Calculated properties

| formula | case | functional | remark | result |
|---|---|---|---|---|
| bare NiSi(010), in the setting Pnma, whose b is the shortest axis | surface Ni atom (bonded to 4 Si, and to Cl and Hf of the adsorbate; 0.3 Å above the adsorbate-free surface's top heavy atom) beside intact adsorbed HfCl4, coverage 0.89 per nm² | r2SCAN ΔSCF on r2SCAN+rVV10 geometries | its lab check passed, but had no case like this; the thin slab distorts; the surface is metastable, as it has a lower form; its calibration, in a metal, may not carry over | core-level Ni 2p3/2 binding energy (from the Fermi level, calibrated to one measured line) 853.01 eV |
| clean NiAl(110) | surface Ni atom (bonded to 6 Al and 4 Ni, and to I of the adsorbate; 0.1 Å below the adsorbate-free surface's top heavy atom; one of 2 alike) beside intact adsorbed TiI4, surface concentration Γ = 1.08 nm⁻² | RPBE ΔSCF on r2SCAN+rVV10 geometries | its lab check passed, but had no case like this; at best metastable, as a reacted form is lower | core-level Ni 2p3/2 binding energy (from the Fermi level, calibrated to one measured line) 852.53 eV; core-level Ni 2p3/2 binding-energy shift (relative to the substrate's own line) -0.34 eV |